{"formula": "HfZrTiTe6", "sg": "P3m1, trigonal", "xc": "rVV10", "near-Fermi-level density of states (DOS, window half-width ≈ 0.2 eV) [states/eV per atom]": 0.414, "modulus of rigidity (Hill average) [GPa]": 19.46, "Young's modulus (Voigt–Reuss–Hill average) [GPa]": 48.30, "elastic modulus C11 [GPa]": 71.53, "elastic modulus C12 [GPa]": 16.64, "elastic modulus C13 [GPa]": 16.31}